| Formula | System | Functional | Remark | Result |
|---|---|---|---|---|
| a free-standing (110) film of 2 cation layers cut from tetragonal (P42/nmc) HfO2 | indexed on a 3.6 × 3.6 × 5.2 Å cell, with 2 × (O replaced by 2 F) on each face per 26 Å² cell | one-shot HSE06 on r2SCAN+rVV10 orbitals and geometries | not checked against measurements; the film left that phase as it relaxed, and what it became depends on the search; the k-mesh can miss a band edge | ionization energy averaged over both surfaces 8.52 eV; electron affinity E_vac − EC (avg. of both sides) 2.05 eV; calculated Eg (counting any surface states) 6.46 eV |
| free-standing (100) slab of polar orthorhombic (Pca21) Hf0.5Zr0.5O2 with 2 cation layers | polar axis along c, alternating Hf and Zr planes, 2 H2O adsorbed per 26 Å² surface cell on each side | HSE06 on r2SCAN+rVV10 geometries | this method missed its lab check; sensitive to the arrangement of H; the k-mesh can miss a band edge | ionisation energy I from bulk Ev at the surface with positive bound charge 6.75 eV; ionization energy from the bulk VBM at the negative polar surface 6.92 eV |
| free-standing (110) slab of polar orthorhombic (Pca21) ZrO2 with 8 cation layers | biaxially strained by -1.5%, bare surfaces, polar axis [001] | r2SCAN+rVV10 | the same calculation in HSE06 missed its lab check; the k-mesh can miss a band edge | ionisation energy I from bulk Ev (mean of top and bottom faces) 6.11 eV |
| 8-cation-layer unsupported (100) slab of anatase TiO2 (space group I41/amd) | 2×1 in-plane cell, uptake of 4 HF per face per 72 Å² | r2SCAN+rVV10 | not checked against measurements; sensitive to the arrangement of H; the k-mesh can miss a band edge | ionization energy averaged over both surfaces 8.03 eV; electron affinity E_vac − EC (avg. of both sides) 5.26 eV; calculated Eg (counting any surface states) 2.77 eV |